Within r2SCAN+rVV10, K3Sc2AlSe6 (potassium scandium aluminum selenide) in C2/m, No. 12 is found to have a m_e* along b of 0.48 m0, an a-axis electron effective mass of 0.48 m0 and an electron effective mass perpendicular to the ab plane of 27 m0. Within r²SCAN, CuGeSe3Y in Cmcm, No. 63 is found to have a m_e* along b of 0.26 m0, an a-axis electron effective mass of 0.49 m0 and an electron effective mass m_e* along the c direction of 0.88 m0.